First-principles data

Formula  Symmetry  Functional  Elastic stiffness C44 [GPa]  Elastic stiffness C55 [GPa]  Elastic stiffness C66 [GPa]  Elastic stiffness C14 [GPa]  Elastic stiffness C15 [GPa]  Elastic stiffness C16 [GPa]
Na₂HP₃O₉  P1̄  r2SCAN  13.4  12.8  19.2  2.8  -5.1  3.8